According to DFT-r2SCAN, F7 Y1 Zr1 in P2₁ has a static dielectric constant κ of 7.8.
At the r²SCAN and r²SCAN+rVV10 level, Li₂C₂N₈·2H₂O in P1̄ shows a static dielectric constant κ of 3.8.
At the r²SCAN+U+rVV10 and HSE06 level, K2MoOCl5 in Pnma shows a static dielectric constant κ of 6.7.
At the r²SCAN and HSE06 level, BaCu(SeO3)2 in Pmn21 shows a static dielectric constant κ of 8.9.
According to DFT-r2SCAN, Ge1 Mo1 O8 Y2 in I4̄ has a static dielectric constant κ of 15.6.
According to r²SCAN+U and HSE06, brownmillerite-type Sr₂MnGaO₅ has a static dielectric constant κ of 14.2.
At the r²SCAN+U and HSE06 level, Ba6 Mn5 O16 in Cmce shows a static dielectric constant κ of 18.8.
According to DFT-r2SCAN, yttrium zirconate (Y₂Zr₂O₇) in C2/m has a static dielectric constant κ of 10.8.
At the DFT-r2SCAN level, Ba3 O9 W2 in R3̄c shows a static dielectric constant κ of 17.5.
At the r²SCAN and r²SCAN+rVV10 level, Ba1 P3 in C2/m shows a static dielectric constant κ of 14.0.
At the DFT-r2SCAN level, Pt4 Sb4 Ti3 in I4̄2m shows a static dielectric constant κ of 21.5.
According to DFT-r2SCAN, NaMg(SO4)F·2H2O in P21/m has a static dielectric constant κ of 5.9.